First-principles data

An O atom (bonded to 1 In, 1 Ga and 2 Zn; to 1 In, 1 Ga and 1 Zn without the defect; 3.99 Å from the defect) at interstitial H (charge +1; as a hydroxyl; nearest metals Zn at 2.3 Å, Zn at 2.4 Å, Ga at 2.5 Å, Ga at 2.8 Å and In at 3.2 Å) in InGaZnO4 (amorphous, quench rate = 270 K/ps) was studied in DFT-r2SCAN (remark: not checked against measurements; a learned potential made the glass; without the cell's charged background, about 0.2 eV higher per unit of positive charge; with the core hole its sign may differ), where its initial-state ΔBE(O 1s) vs. the O mean in the defect-free film equals 0.21 eV and its initial-state O 1s core-level shift (CLS) from the same atom's binding energy in the pristine structure equals 0.46 eV.